Computed values

| Compound | Case | Method | Remark | Result |
|---|---|---|---|---|
| amorphous InGaZnO4 of low density (5.53 g/cm³) | O vacancy holding one H (charge 0; as H on metal; the missing O was bonded to 2 In and 1 Zn; nearest metals In at 1.9 Å, In at 2.3 Å, Zn at 2.4 Å, In at 3.2 Å and Zn at 3.3 Å) | LAK on r2SCAN geometries | not checked against measurements; a learned potential made the glass; this form is never the stable one in HSE06 | overall ESR hyperfine broadening from In, Ga and H nuclei (standard deviation σ) 496.3 mT; standard deviation of the full EPR spectrum due to In, Ga and H hyperfine splittings excluding the largest-contributing nucleus 27.1 mT; effective fraction of the ~170-atom cell over which the spin is delocalised (participation ratio) 0.029 |
| a-In–Ga–Zn–O with cation ratio In:Ga:Zn = 3:1:1 | O vacancy (charge +1; the missing O was bonded to 4 In; nearest metals In at 2.1 Å, In at 2.2 Å, In at 2.6 Å, In at 2.6 Å and In at 3.7 Å) | LAK on r2SCAN geometries | not checked against measurements; a learned potential made the glass; the structure isn't a minimum in HSE06; it may ionize in a larger cell; this form is never the stable one in HSE06 | overall ESR hyperfine broadening from In, Ga and H nuclei (standard deviation σ) 262.7 mT; standard deviation of the full EPR spectrum due to In, Ga and H hyperfine splittings excluding the largest-contributing nucleus 79.5 mT; effective fraction of the ~170-atom cell over which the spin is delocalised (participation ratio) 0.070 |
| amorphous In-Ga oxide (In:Ga = 1:5) | O vacancy (charge +1; the missing O was bonded to 3 Ga; nearest metals Ga at 1.2 Å, Ga at 1.8 Å, Ga at 3.3 Å, Ga at 3.6 Å and Ga at 3.6 Å) | HSE06 on r2SCAN geometries | not checked against measurements; a learned potential made the glass; this form is never the stable one in HSE06 | overall ESR hyperfine broadening from In, Ga and H nuclei (standard deviation σ) 84.1 mT; standard deviation of the full EPR spectrum due to In, Ga and H hyperfine splittings excluding the largest-contributing nucleus 50.3 mT; effective fraction of the ~180-atom cell over which the spin is delocalised (participation ratio) 0.039 |
| amorphous form of Ga2O3 | O vacancy holding one H (charge 0; as H on metal; the missing O was bonded to 3 Ga; nearest metals Ga at 1.9 Å, Ga at 2.0 Å, Ga at 3.0 Å, Ga at 3.0 Å and Ga at 3.0 Å) | HSE06 on r2SCAN geometries | not checked against measurements; a learned potential made the glass; this form is never the stable one in HSE06 | overall ESR hyperfine broadening from In, Ga and H nuclei (standard deviation σ) 141.1 mT; standard deviation of the full EPR spectrum due to In, Ga and H hyperfine splittings excluding the largest-contributing nucleus 7.9 mT; effective fraction of the ~180-atom cell over which the spin is delocalised (participation ratio) 0.023 |
| a-In–Ga–Zn–O with cation ratio In:Ga:Zn = 1:3:6 | O vacancy (charge +1; the missing O was bonded to 1 Ga and 3 Zn; nearest metals Ga at 1.8 Å, Zn at 1.9 Å, Zn at 2.1 Å, Zn at 2.6 Å and Ga at 3.1 Å) | DFT (r2SCAN) | not checked against measurements; a learned potential made the glass; this form is never the stable one in HSE06 | overall ESR hyperfine broadening from In, Ga and H nuclei (standard deviation σ) 26.2 mT; standard deviation of the full EPR spectrum due to In, Ga and H hyperfine splittings excluding the largest-contributing nucleus 12.2 mT; effective fraction of the ~150-atom cell over which the spin is delocalised (participation ratio) 0.070 |
| a-In–Ga–Zn–O with cation ratio In:Ga:Zn = 1:1:2 | O vacancy (charge +1; the missing O was bonded to 1 In, 1 Ga and 2 Zn; nearest metals In at 1.6 Å, Zn at 2.3 Å, Zn at 2.5 Å, Ga at 2.7 Å and Zn at 3.5 Å) | HSE06 on r2SCAN geometries | not checked against measurements; a learned potential made the glass; this form is never the stable one in HSE06 | overall ESR hyperfine broadening from In, Ga and H nuclei (standard deviation σ) 557.2 mT; standard deviation of the full EPR spectrum due to In, Ga and H hyperfine splittings excluding the largest-contributing nucleus 2.3 mT; effective fraction of the ~160-atom cell over which the spin is delocalised (participation ratio) 0.027 |
| indium zinc oxide (amorphous, 1 In per 3 Zn) | interstitial H (charge 0; as H on metal; nearest metals Zn at 1.7 Å, Zn at 2.1 Å, Zn at 2.8 Å, Zn at 3.0 Å and Zn at 3.1 Å) | DFT (r2SCAN) | not checked against measurements; a learned potential made the glass; the structure isn't a minimum in HSE06; this form is never the stable one in HSE06 | overall ESR hyperfine broadening from In, Ga and H nuclei (standard deviation σ) 16.3 mT; standard deviation of the full EPR spectrum due to In, Ga and H hyperfine splittings excluding the largest-contributing nucleus 4.5 mT; effective fraction of the ~150-atom cell over which the spin is delocalised (participation ratio) 0.045 |
| indium zinc oxide (amorphous, 1 In per 1 Zn) | O vacancy (charge +1; the missing O was bonded to 4 In; nearest metals In at 1.9 Å, In at 2.2 Å, In at 2.7 Å, In at 2.7 Å and Zn at 3.1 Å) | DFT (r2SCAN) | not checked against measurements; a learned potential made the glass; it may ionize in a larger cell; this form is never the stable one in HSE06 | overall ESR hyperfine broadening from In, Ga and H nuclei (standard deviation σ) 361.3 mT; standard deviation of the full EPR spectrum due to In, Ga and H hyperfine splittings excluding the largest-contributing nucleus 50.8 mT; effective fraction of the ~160-atom cell over which the spin is delocalised (participation ratio) 0.072 |
| indium gallium oxide (amorphous, 1 In per 1 Ga) | O vacancy holding two H (charge +1; as H2; the missing O was bonded to 3 Ga; nearest metals Ga at 1.8 Å, Ga at 2.2 Å, Ga at 2.3 Å, Ga at 3.3 Å and In at 3.4 Å) | HSE06 on r2SCAN geometries | not checked against measurements; a learned potential made the glass; it may ionize in a larger cell; this form is never the stable one in HSE06 | overall ESR hyperfine broadening from In, Ga and H nuclei (standard deviation σ) 146.9 mT; standard deviation of the full EPR spectrum due to In, Ga and H hyperfine splittings excluding the largest-contributing nucleus 57.1 mT; effective fraction of the ~180-atom cell over which the spin is delocalised (participation ratio) 0.050 |
| indium zinc oxide (amorphous, 5 In per 1 Zn) | interstitial H (charge 0; as H on metal; nearest metals Zn at 1.7 Å, In at 2.1 Å, In at 3.0 Å, In at 3.1 Å and In at 3.2 Å) | LAK on r2SCAN geometries | not checked against measurements; a learned potential made the glass; the structure isn't a minimum in HSE06; this form is never the stable one in HSE06 | overall ESR hyperfine broadening from In, Ga and H nuclei (standard deviation σ) 23.1 mT; standard deviation of the full EPR spectrum due to In, Ga and H hyperfine splittings excluding the largest-contributing nucleus 12.6 mT; effective fraction of the ~170-atom cell over which the spin is delocalised (participation ratio) 0.030 |
| gallium zinc oxide (amorphous, 2 Ga per 1 Zn) | O vacancy (charge +1; the missing O was bonded to 2 Ga and 2 Zn; nearest metals Ga at 1.8 Å, Zn at 2.1 Å, Ga at 2.4 Å, Zn at 2.5 Å and Ga at 3.4 Å) | HSE06 on r2SCAN geometries | not checked against measurements; a learned potential made the glass; this form is never the stable one in HSE06 | overall ESR hyperfine broadening from In, Ga and H nuclei (standard deviation σ) 124.3 mT; standard deviation of the full EPR spectrum due to In, Ga and H hyperfine splittings excluding the largest-contributing nucleus 2.8 mT; effective fraction of the ~170-atom cell over which the spin is delocalised (participation ratio) 0.023 |
| a-In–Ga–Zn–O with cation ratio In:Ga:Zn = 1:3:2 | O vacancy (charge +1; the missing O was bonded to 2 Ga and 1 Zn; nearest metals Ga at 1.6 Å, Ga at 1.9 Å, Zn at 2.1 Å, Zn at 3.8 Å and Ga at 3.8 Å) | LAK on r2SCAN geometries | not checked against measurements; a learned potential made the glass; this form is never the stable one in HSE06 | overall ESR hyperfine broadening from In, Ga and H nuclei (standard deviation σ) 50.3 mT; standard deviation of the full EPR spectrum due to In, Ga and H hyperfine splittings excluding the largest-contributing nucleus 23.1 mT; effective fraction of the ~170-atom cell over which the spin is delocalised (participation ratio) 0.048 |
| indium gallium oxide (amorphous, 1 In per 2 Ga) | O vacancy (charge +1; the missing O was bonded to 1 In and 2 Ga; nearest metals Ga at 1.5 Å, Ga at 2.1 Å, In at 2.2 Å, Ga at 3.4 Å and Ga at 3.4 Å) | LAK on r2SCAN geometries | not checked against measurements; a learned potential made the glass; this form is never the stable one in HSE06 | overall ESR hyperfine broadening from In, Ga and H nuclei (standard deviation σ) 170.7 mT; standard deviation of the full EPR spectrum due to In, Ga and H hyperfine splittings excluding the largest-contributing nucleus 31.8 mT; effective fraction of the ~180-atom cell over which the spin is delocalised (participation ratio) 0.048 |
| a-In–Ga–Zn–O with cation ratio In:Ga:Zn = 1:2:1 | O vacancy holding one H (charge 0; as H on metal; the missing O was bonded to 1 In and 2 Ga; nearest metals Ga at 1.9 Å, Ga at 1.9 Å, Zn at 3.0 Å, Ga at 3.1 Å and Ga at 3.2 Å) | DFT (r2SCAN) | not checked against measurements; a learned potential made the glass; this form is never the stable one in HSE06 | overall ESR hyperfine broadening from In, Ga and H nuclei (standard deviation σ) 538.9 mT; standard deviation of the full EPR spectrum due to In, Ga and H hyperfine splittings excluding the largest-contributing nucleus 45.7 mT; effective fraction of the ~170-atom cell over which the spin is delocalised (participation ratio) 0.039 |
| a-In–Ga–Zn–O with cation ratio In:Ga:Zn = 3:1:2 | interstitial H (charge 0; as H on metal; nearest metals Zn at 1.9 Å, In at 2.0 Å, Ga at 2.6 Å, In at 2.9 Å and Zn at 3.0 Å) | HSE06 on r2SCAN geometries | not checked against measurements; a learned potential made the glass; the structure isn't a minimum in HSE06; this form is never the stable one in HSE06 | overall ESR hyperfine broadening from In, Ga and H nuclei (standard deviation σ) 37.7 mT; standard deviation of the full EPR spectrum due to In, Ga and H hyperfine splittings excluding the largest-contributing nucleus 16.1 mT; effective fraction of the ~170-atom cell over which the spin is delocalised (participation ratio) 0.045 |
| amorphous Ga-Zn oxide (Ga:Zn = 1:1) | O vacancy (charge +1; the missing O was bonded to 2 Ga and 1 Zn; nearest metals Ga at 1.6 Å, Ga at 1.8 Å, Zn at 2.5 Å, Ga at 3.0 Å and Zn at 3.3 Å) | DFT (r2SCAN) | not checked against measurements; a learned potential made the glass; this form is never the stable one in HSE06 | overall ESR hyperfine broadening from In, Ga and H nuclei (standard deviation σ) 85.9 mT; standard deviation of the full EPR spectrum due to In, Ga and H hyperfine splittings excluding the largest-contributing nucleus 16.0 mT; effective fraction of the ~160-atom cell over which the spin is delocalised (participation ratio) 0.041 |
| gallium zinc oxide (amorphous, 1 Ga per 5 Zn) | O vacancy (charge +1; the missing O was bonded to 4 Zn; nearest metals Zn at 1.8 Å, Zn at 2.3 Å, Zn at 2.5 Å, Zn at 2.7 Å and Zn at 3.1 Å) | HSE06 on r2SCAN geometries | not checked against measurements; a learned potential made the glass; it may ionize in a larger cell; this form is never the stable one in HSE06 | overall ESR hyperfine broadening from In, Ga and H nuclei (standard deviation σ) 4.1 mT; standard deviation of the full EPR spectrum due to In, Ga and H hyperfine splittings excluding the largest-contributing nucleus 2.3 mT; effective fraction of the ~150-atom cell over which the spin is delocalised (participation ratio) 0.043 |
| a-In–Ga–Zn–O with cation ratio In:Ga:Zn = 5:1:6 | O vacancy (charge +1; the missing O was bonded to 1 In and 3 Zn; nearest metals In at 2.0 Å, Zn at 2.4 Å, Zn at 2.5 Å, Zn at 2.7 Å and Zn at 3.7 Å) | LAK on r2SCAN geometries | not checked against measurements; a learned potential made the glass; this form is never the stable one in HSE06 | overall ESR hyperfine broadening from In, Ga and H nuclei (standard deviation σ) 487.6 mT; standard deviation of the full EPR spectrum due to In, Ga and H hyperfine splittings excluding the largest-contributing nucleus 10.6 mT; effective fraction of the ~160-atom cell over which the spin is delocalised (participation ratio) 0.032 |
| indium zinc oxide (amorphous, 2 In per 1 Zn) | O vacancy (charge +1; the missing O was bonded to 4 In; nearest metals In at 1.7 Å, In at 2.4 Å, In at 2.5 Å, In at 2.8 Å and Zn at 3.6 Å) | LAK on r2SCAN geometries | not checked against measurements; a learned potential made the glass; it may ionize in a larger cell; this form is never the stable one in HSE06 | overall ESR hyperfine broadening from In, Ga and H nuclei (standard deviation σ) 409.6 mT; standard deviation of the full EPR spectrum due to In, Ga and H hyperfine splittings excluding the largest-contributing nucleus 11.3 mT; effective fraction of the ~170-atom cell over which the spin is delocalised (participation ratio) 0.040 |
| amorphous Ga-Zn oxide (Ga:Zn = 1:2) | O vacancy (charge +1; the missing O was bonded to 1 Ga and 3 Zn; nearest metals Ga at 2.0 Å, Zn at 2.1 Å, Zn at 2.3 Å, Zn at 2.4 Å and Zn at 3.5 Å) | LAK on r2SCAN geometries | not checked against measurements; a learned potential made the glass; this form is never the stable one in HSE06 | overall ESR hyperfine broadening from In, Ga and H nuclei (standard deviation σ) 61.2 mT; standard deviation of the full EPR spectrum due to In, Ga and H hyperfine splittings excluding the largest-contributing nucleus 0.8 mT; effective fraction of the ~160-atom cell over which the spin is delocalised (participation ratio) 0.066 |
| indium gallium oxide (amorphous, 3 In per 1 Ga) | O vacancy (charge +1) | HSE06 on r2SCAN geometries | not checked against measurements; a learned potential made the glass; such forms are almost never the stable ones; most sites may ionize in a larger cell | second-moment width √M_2 of the whole EPR spectrum from In, Ga and H hyperfine couplings (mean value for 15 sites) 168.6 mT; second-moment width √M_2 of the whole EPR spectrum from In, Ga and H hyperfine couplings (lowest of 15 sites) 64.6 mT; rms width of the whole ESR spectrum from In, Ga and H hyperfine splittings (largest of 15 sites) 610.6 mT; SD (1σ) of the rms width of the whole EPR hyperfine pattern (In, Ga and H nuclei, 15 sites) 144.7 mT |